Computed values

Calculations on β-Ge3N4 (P63/m) with PBE (remark: doubtful) yield a directionally averaged hole effective mass (harmonic mean) of 6.065 mₑ. With PBEsol, we obtain for Al$_{3}$PAsSb (Imm2) a directionally averaged hole effective mass (harmonic mean) of 0.247 mₑ. Calculations on CsKSnCl$_{6}$ (cesium potassium tin chloride) (F-43m) with MS2 (remark: doubtful) yield a directionally averaged hole effective mass (harmonic mean) of 1.786 mₑ. With PBE, we obtain for Zr$_{3}$HfS$_{8}$ (zirconium hafnium sulfide) (P-4m2) (remark: doubtful) a directionally averaged hole effective mass (harmonic mean) of 0.368 mₑ. Calculations on NaCuO (sodium copper oxide) (I4/mmm) with LDA yield a directionally averaged hole effective mass (harmonic mean) of 3.044 mₑ. With mBJ, we obtain for CO$_{2}$ (P6$_{2}$22) (remark: doubtful) a directionally averaged hole effective mass (harmonic mean) of 2.401 mₑ. With LDA, we obtain for Mg$_{2}$CdCaS$_{4}$ (magnesium cadmium calcium sulfide) (Cm) a directionally averaged hole effective mass (harmonic mean) of 1.721 mₑ. Calculations on PbSb2O6-type CaSb$_{2}$O$_{6}$ (P-31m) with PBE yield a directionally averaged hole effective mass (harmonic mean) of 3.325 mₑ. With PBEsol, we obtain for KCuO (potassium copper oxide) (I4/mmm) (remark: doubtful) a directionally averaged hole effective mass (harmonic mean) of 4.243 mₑ. Calculations on SnSe$_{2}$ (tin selenide) (Ibam) with LDA (remark: doubtful) yield a directionally averaged hole effective mass (harmonic mean) of 1.529 mₑ. Calculations on CsAg$_{2}$Cl$_{3}$ (cesium silver chloride) (Cmcm) with PBEsol (remark: doubtful) yield a directionally averaged hole effective mass (harmonic mean) of 1.831 mₑ. Calculations on Ge$_{5}$SiN$_{8}$ (Pm) (uniaxially strained by +1% along [010], zero transverse strain) with PBEsol (remark: doubtful) yield a directionally averaged hole effective mass (harmonic mean) of 1.606 mₑ.